First-principles data

Crystal; Space group; Case; expt.; Method; Remark; Result
rhombohedral Hg3Te5Zn2(11-20) surface; R3m; 4.5 Å thick film; -; HISS; doubtful: it includes the strain energy of another functional's geometry; γ_surf 0.15 J/m^2
tetragonal Au2Ca2La(100) surface; P4/mbm; 11.8 Å thick film; -; hybrid DFT (HSE06); -; work function 2.95 eV
tetragonal CrRhTi2(110) surface; P4/mmm; 8.5 Å thick film; -; r2SCAN+rVV10; -; work function 4.43 eV
monoclinic MgPbSnTe4Zn; P2/m; -; -; PET-OMAD-S (machine-learned potential); doubtful: the cell and its end members may not have kept one structure; ΔH_mix relative to Mg2PbSnTe4 (P2/m) and Zn2PbSnTe4 (P2/m) 4.923 meV per atom
tetragonal Co4Ga5Rh; P4/mmm; point defect Va_Co^{×} (next to 6 Co and 8 Ga), 40-atom supercell, referenced to the pure elements; -; SevenNet-l3i5 (machine-learned potential); -; E_form 0.30 eV
Ba2SiS4; Ama2; -; -; TASK; doubtful; electron effective mass 0.70 m0
tetragonal Ag2CuS4Si; I-4; point defect Al_Si, on 1 of 4 sublattice sites; -; hybrid DFT (HSE06); -; density of states within about 0.4 eV of the Fermi energy 0.522 states/eV per atom
Si4C; C2; As substituting for C, 1 in 8; Si0.8C0.2 (alloy, amorphous): band gap = 2.0 eV (film, plasma-deposited from SiH4 and C2H4); r2SCAN+rVV10; -; "theoretical widest band gap in the vicinity of the Fermi level 0.674 eV; theoretical energy gap between occupied and unoccupied states 0.000 eV"
tetragonal Al4InY5; P4/mmm; point defect Va_Y^{×} (site 1 of 3), supercell of 40 atoms; -; DFT (r2SCAN); -; "average outward relaxation of the first-neighbor shell around the defect -0.428 angstrom; largest host-atom relaxation distance 0.429 angstrom"
triclinic Hf9N4Ti; P-1; dopants on nearby sites; -; DFT-PBEsol; -; "density of states within about 0.4 eV of the Fermi energy 0.588 states/eV per atom; pair association energy (negative favors association) -0.034 eV"
orthorhombic copper zinc silicon sulfide (Cu2ZnSiS4); Pmn2_1; point defect Ga_Cu, 25% Ga-doped; undoped Cu2ZnSiS4 (orthorhombic, wurtzite-derived, Pmn21): band gap = 3.04 eV; r2SCAN+D3(BJ); -; "theoretical widest band gap in the vicinity of the Fermi level 1.484 eV; theoretical energy gap between occupied and unoccupied states 1.484 eV"
trigonal Ag2SrTe2(10-11) surface; P-3m1; 10.6 Å thick film; -; HISS; -; valence band maximum below the vacuum level 5.03 eV